{"compound": "non-crystalline In–Ga–Zn oxide with [In]:[Ga]:[Zn] = 2:1:2", "system": "Zn atom (bonded to 5 O; to 4 O without the defect; 3.77 Å from the defect) at interstitial H (charge -1; as a hydroxyl; nearest metals Zn at 2.3 Å, In at 2.5 Å, Zn at 2.5 Å, In at 2.6 Å and Ga at 2.7 Å)", "method": "HSE06 on r²SCAN geometries", "remark": "such values missed their lab check; a learned potential made the glass; it may ionize in a larger cell; metals trap two of the electrons, and in HSE06 such forms are almost never as stable as charge +1; includes a lasting rearrangement of the glass", "⁶⁷Zn NQCC (C_Q) [MHz]": -16.2}
{"compound": "clean α-Al₂O₃(0001) surface", "system": "ordered monolayer of the carboxylic acid C3H6O2 (R-COOH → RCOO* + H*, R = ethyl, H* on a surface anion)", "method": "BEEF-vdW on rev-vdW-DF2 geometries", "remark": "not checked against measurements; a small difference, which magnifies errors; at one density or more, a surface atom has sunk, which raises the work function, and another form may be as low", "reaction energy ΔE_r per molecule inserted into the monolayer (from 2.56 to 3.41 molecules/nm², negative if downhill) [eV]": -2.2, "reaction energy ΔE_r per molecule inserted into the monolayer (from 3.41 to 5.11 molecules/nm², negative if downhill) [eV]": -1.7}
{"compound": "pristine (110) facet of Mo", "system": "ordered monolayer of the alkyne C20H38 (R-C≡CH → RCC* + ½ H2, R = octadecyl), coverage 3.58 molecules nm⁻², 1 per surface cell", "method": "BEEF-vdW on rev-vdW-DF2 geometries", "remark": "this kind of calculation missed its lab check; such changes were mostly too negative", "ΔΦ [eV]": -0.74}
{"compound": "gallium zinc oxide (amorphous, 1 Ga per 2 Zn)", "system": "Zn atom (bonded to 4 O; 2.83 Å from the defect) at interstitial H (charge -1; as H on metal; nearest metals Ga at 1.6 Å, Zn at 1.8 Å, Zn at 2.8 Å, Ga at 2.9 Å and Ga at 2.9 Å)", "method": "HSE06 on r²SCAN geometries", "remark": "such values missed their lab check; a learned potential made the glass; usually not the lowest form at this charge", "⁶⁷Zn NQCC (C_Q) [MHz]": 19.7}
{"compound": "oxygen vacancy in amorphous gallium–zinc oxide (Ga:Zn atomic ratio 1:5)", "system": "sample #7 (150 atoms), Fermi level at the CBM, relative to ½O₂", "method": "r2SCAN", "remark": "a learned potential made the glass; not checked against measurements; corrected for the glass's own relaxation", "formation energy at the most stable site in charge state +2 [eV]": 2.24}
{"compound": "NiAl(110) slab, initially bare, with N surface coverage of 8.7 atoms per square nanometre", "system": "removal of one surface atom as Ni(g), cell area 0.92 nm²", "method": "rev-vdW-DF2//r²SCAN+rVV10", "remark": "not checked against measurements; a rebuilt layer, which a real surface needn't reach; an upper bound; r2SCAN+rVV10's magnetism here may be an artefact; this coverage is unstable against its neighbours, or a lower structure was missed", "minimum removal energy over the sites sampled, any ligands coming from the surface [eV]": 4.84}
{"compound": "an isolated pair of neutral Nb and Cd atoms", "system": "lowest electronic state found, head-on collision, by centre-of-mass energy", "method": "scalar-relativistic LDA", "remark": "not checked against measurements", "apsis of the collision at 1000 eV [angstrom]": 0.693, "apsis of the collision at 3000 eV [angstrom]": 0.4904}
{"compound": "chain-C6 adsorbed on Rh(211)", "system": "chain-C6: a chain of bare carbon atoms", "method": "r²SCAN+rVV10//rev-vdW-DF2", "remark": "the same calculation in rev-vdW-DF2 missed its lab check; the slab's lower magnetic state isn't used", "formation energy referenced to gas-phase CH₄ and H₂ [eV]": 9.45}
{"compound": "originally bare (010) face of alpha-MoO₃ after uptake of 5.4 HF molecules per square nanometer", "system": "cell area 1.29 nm²", "method": "r²SCAN+rVV10", "remark": "a rebuilt layer, which a real surface needn't reach; the slab may be too thin", "average Bader charge on added F atoms coordinated to 1 Mo [e]": -0.60, "mean length of the F-Mo bonds formed by added F with Mo coordination number 1 [angstrom]": 1.856}
{"compound": "wurtzite AlN with Mg on 4.17% of the cation sites and V on 2.08% of the cation sites", "system": "stress-free, one quasi-random Al45Mg2VN48 cell", "method": "r²SCAN+rVV10", "static dielectric constant perpendicular to c at fixed strain": 8.16, "clamped static relative permittivity along the c axis": 9.79}
{"compound": "oxygen vacancy in amorphous In–Ga–Zn–O (In:Ga:Zn = 3:2:1)", "system": "sample #8, 174 atoms", "method": "HISS + transition-state theory with r²SCAN prefactors", "remark": "a learned potential made the glass; not checked against measurements", "log10 D (cm²/s) at 100 °C, q = +2": -22.3, "log10 D (cm²/s) at 200 °C, q = +2": -17.9, "log10 D (cm²/s) at 300 °C, q = +2": -15.1, "log10 D (cm²/s) at 400 °C, q = +2": -13.1}
{"compound": "La in place of Hf at the head-to-tail 90° domain wall on (011) in polar orthorhombic (Pca21) HfO2", "system": "a twin that exchanges b and c, by the operation (a,c,b), charge -1, defect at (0, 0, 0) of the non-polar parent's cell, one defect per 74 Å² of wall", "method": "HSE06 on r²SCAN+rVV10 geometries", "remark": "not checked against measurements; the periodic cell distorts the wall's potential step; uncorrected for its images' field, which can attract the wall", "energy difference between the two domains (absolute value) [eV]": 0.001}
{"compound": "amorphous InGaZnO4", "system": "Ga atom (bonded to 4 O; 3.94 Å from the defect) at an O vacancy holding one H (charge +1; as H on metal; the missing O was bonded to 2 In and 1 Zn; nearest metals In at 2.1 Å, In at 2.1 Å, Zn at 2.3 Å, Ga at 2.9 Å and Zn at 3.1 Å)", "method": "HSE06 on r²SCAN geometries", "remark": "such values missed their lab check; a learned potential made the glass; the structure isn't a minimum in HSE06", "C_Q (e²qQ/h) of ⁷¹Ga [MHz]": 13.5}
{"compound": "clean p(2×2)-reconstructed Si(100) surface with buckled dimers", "system": "etch step NF3(g) → F (on 1 Si) + NF2 (on 1 Si) (NF3 breaking its N-F bond), cell area 1.18 nm²", "method": "r²SCAN+rVV10", "zero-point energy correction to the activation barrier, relative to the adsorbed state [eV]": -0.04, "ZPE correction to E_TS (referenced to separated reactants) [eV]": -0.01, "ZPE contribution to the adsorption energy of the unreacted adsorbed state [eV]": 0.03, "zero-point energy correction to the reaction energy, from separated reactants to product [eV]": 0.01}
{"compound": "gas-phase reaction SbH2(OtBu) → SbH2(OH) + Me2C=CH2", "method": "transition-state theory on ωB97M-V//PBE0-D3(BJ)", "remark": "not checked against measurements", "log10 k∞ (s⁻¹) at 200 °C": -12.5, "log10 k∞ (s⁻¹) at 300 °C": -7.9, "log10 k∞ (s⁻¹) at 400 °C": -4.7}
{"compound": "non-crystalline In–Ga–Zn oxide with [In]:[Ga]:[Zn] = 1:2:1", "system": "O atom (bonded to 3 Ga; 3.28 Å from the defect) at interstitial H (charge -1; as H on metal; nearest metals Zn at 1.8 Å, In at 1.9 Å, Zn at 2.8 Å, Ga at 3.0 Å and Zn at 3.2 Å)", "method": "HSE06 on r²SCAN geometries", "remark": "such values missed their lab check; a learned potential made the glass; usually not the lowest form at this charge; includes a lasting rearrangement of the glass", "C_Q (e²qQ/h) of ¹⁷O [MHz]": 5.47}
{"compound": "amorphous SiO₂ with 4.1×10¹⁴ OH/cm²", "system": "tetraisopropoxohafnium adsorbed on a full inhibitor layer of acetic acid (bound by AcOH + OH* → C2H3O2* + H2O; 3.4 per nm²), 1.45 nm² supercell, gas pressure 10 Pa", "method": "transition-state theory on HSE06-D3(BJ)//r²SCAN+rVV10", "remark": "not checked against measurements; one patch of a glass that a learned potential made; the slab has a lower form; with estimated vibrations", "log10(θ) at adsorption-desorption equilibrium for the intact molecule, 250 °C, reactions ignored": -5.9}
{"compound": "a shorted capacitor of polar (Pca21) Hf0.5Zr0.5O2 (001) on Ti-ended TiN(111) and under W(110)", "system": "8 cation planes thick, ordered alloy, rock-salt TiN and bcc W strained to fit the film, abrupt single-domain model, polarization counted from cubic fluorite, polarized away from the top interface, at the interface that the polarization points toward", "method": "r²SCAN+rVV10", "remark": "not checked against measurements; the film became distorted at an interface; the film reconstructed here", "density of atomic contacts across the interface between film-side Zr and electrode-side Ti [per nm²]": 13.9, "shortest Zr(film)–Ti(electrode) distance [angstrom]": 2.89, "average Zr(film)–Ti(electrode) contact distance [angstrom]": 3.37}
{"compound": "metal-ferroelectric-metal stack of (001)-oriented P4mm BaTiO₃ and Au(001) electrodes at zero bias", "system": "16 cation planes thick, ending in TiO2 below and BaO above, fcc Au strained to fit the film, abrupt single-domain model, polarized toward the top interface", "method": "PBEsol with a finer k-mesh on r²SCAN+rVV10 geometries", "remark": "the same calculation in HSE06 missed its lab check; sensitive to the k-mesh; a band edge is near the Fermi level in r2SCAN+rVV10, so carriers may spill into the film", "electron barrier height for polarization directed away from the interface [eV]": 0.24, "electron SBH at the interface on the head side of the polarization vector [eV]": 0.41, "p-type SBH (polarization away from the interface) [eV]": 1.58, "Schottky barrier for holes Φ_Bp (P toward the contact) [eV]": 1.42}
{"compound": "interstitial C near the interface of SiO₂ on the polar faces of 4H-SiC", "system": "Δz = 4.2 Å into 4H-SiC from interface 1 (SiO₂ on the (0001) Si face), bonded to 1 C + 2 Si when q = +2 and to 1 C + 3 Si when q = -2", "method": "HSE06", "remark": "one site in one model; a lower state of another sort isn't counted; this method missed its lab check", "Franck–Condon level for +1 → 0 above the valence band top of 4H-SiC [eV]": 2.04, "ionic relaxation energy in charge state 0 after a vertical transition from charge state +1 [eV]": 0.53, "Franck–Condon level for 0 → +1 above the valence band top of 4H-SiC [eV]": 1.03, "ionic relaxation energy in charge state +1 after a vertical transition from charge state 0 [eV]": 0.49, "mass-weighted distortion ΔQ (+1/0) [amu^½ Å]": 1.0}
{"compound": "clean AlN(101̄0)", "system": "C atom (bonded to 3 H and N; one of 4 alike) of intact adsorbed SiMe2(NMe2)2, surface coverage 1.08 nm⁻²", "method": "HSE06 ΔSCF on r²SCAN+rVV10 geometries", "remark": "its lab check passed, but had no case like this; at best metastable, as a reacted form is lower", "C 1s core-electron binding energy (CEBE) from the adsorbate-free substrate's vacuum level on a scale anchored to one measured line [eV]": 291.52}
{"compound": "ligand-transfer intermediate in the gas-phase reaction MoCl₄ + AlI₃ → MoCl₃I + AlClI₂", "system": "spin triplet, original bonds retained alongside the new ones", "method": "ωB97X-D3(BJ)", "Mo–Cl distance (bond broken in the reaction) [angstrom]": 2.58, "Mayer bond order (MBO) of the Mo–Cl bond cleaved during the reaction": 0.50, "Al–I distance (bond broken in the reaction) [angstrom]": 2.64, "Mayer bond order (MBO) of the Al–I bond cleaved during the reaction": 0.58, "Mo–I distance (bond formed in the reaction) [angstrom]": 2.64, "Mayer bond order of the Mo–I bond formed in the reaction": 0.92}
{"compound": "Si-N cleavage reaction in silicon nitride wet etching by aqueous HF₂⁻ (model cluster SiF₃-NH₂)", "system": "1 M etchant, 3 more waters treated explicitly, associative channel", "method": "B3LYP-D4/C-PCM", "remark": "this method missed its lab check; another path, with a much lower barrier, may be taken instead; ωB97M-V's Si-N barriers are far below those from measured etch rates", "free energy difference at 25 °C between the two points that fix the ωB97M-V barrier (upper minus lower) [kJ/mol]": 47.8}
{"compound": "gaseous GeF3Br", "system": "name: bromotrifluorogermane", "method": "binary-encounter-Bethe (BEB) theory on Hartree-Fock orbitals with an ωB97M-V threshold", "remark": "not checked against measurements", "Maxwell-averaged electron ionisation rate coefficient ⟨σv⟩ at T_e = 2 eV [m³/s]": 7.4e-17, "Maxwell-averaged electron ionisation rate coefficient ⟨σv⟩ at T_e = 3 eV [m³/s]": 8.3e-16, "Maxwell-averaged electron ionisation rate coefficient ⟨σv⟩ at T_e = 5 eV [m³/s]": 6.9e-15, "Maxwell-averaged electron ionisation rate coefficient ⟨σv⟩ at T_e = 10 eV [m³/s]": 4.4e-14}